Computed values

Compound  Space group  Case  Method  Remark  Result
Al6NP4As  P3m1  at 2 GPa  MS1  -  median energy of the optical transitions 5.589 eV
La₃SnN₂  I4/mmm  pressurized to 2 GPa  r²SCAN  -  density of states within about 0.2 eV of the Fermi level 0.492 states/eV per atom
Cd₃MnS₃Se  Amm2  -  MACE-MPA-0+D3(BJ) (machine-learned potential)  -  volume 25.0 Å³/atom
C₃H₅N₉  P-1  -  G0W0+BSE  -  binding energy of the lowest direct exciton 1.596 eV; energy of the lowest bright exciton 5.748 eV; refractive index at 589 nm with excitons 1.647
GaAlBP₃  Cm  -  r²SCAN  -  longitudinal speed of sound in a polycrystal 7.953 km/s; transverse speed of sound in a polycrystal 4.766 km/s; elastic Debye temperature 608.5 K
Hf4NbCrN6  Amm2  -  PBEsol  -  bulk modulus 251 GPa
ordered Zn₀.₂₅Hg₀.₇₅P₂  C2/m  +1.5% equibiaxial strain in (100)  LDA  doubtful: a label or description may not fit the structure that was computed  density of states within about 0.4 eV of the Fermi level 0.187 states/eV per atom
Rh₃Co₅  I-4m2  -  PET-OMat-S (machine-learned potential)  -  bulk modulus 87 GPa